Calculated properties

Formula & Theory & Remark & Result \\
\hline
one Cu adatom on unsupported graphene with a tri-vacancy & RPBE on r2SCAN+rVV10 geometries & the same calculation in r2SCAN+rVV10 missed its lab check & depth of the deepest binding site below the free-atom energy (positive if bound) 4.04 eV; lowest-energy-site energy with respect to an adatom on the pristine monolayer -4.15 eV \\
one Rh atom on free-standing monolayer 1H-MoS2 with a vacancy of one Mo and all its six S neighbours & rev-vdW-DF2 on r2SCAN+rVV10 geometries & the same calculation in r2SCAN+rVV10 missed its lab check; includes a lasting relaxation of the sheet; the empty opening is metastable & depth of the deepest binding site below the free-atom energy (positive if bound) 7.72 eV; lowest-energy-site energy with respect to an adatom on the pristine monolayer -4.43 eV \\
single Sc atom on freestanding pristine monolayer PtSe2 in the 1T phase & RPBE on r2SCAN+rVV10 geometries & the same calculation in r2SCAN+rVV10 missed its lab check & depth of the deepest binding site below the free-atom energy (positive if bound) 5.10 eV \\
Nb adatom on free-standing O-doped 1H-MoS2 monolayer (one upper-face S replaced by O) & r2SCAN+rVV10 & this method missed its lab check; a lower state that displaces an atom of the sheet isn't counted & depth of the deepest binding site below the free-atom energy (positive if bound) 3.30 eV; lowest-energy-site energy with respect to bulk niobium 3.46 eV; lowest-energy-site energy with respect to an adatom on the pristine monolayer -0.64 eV \\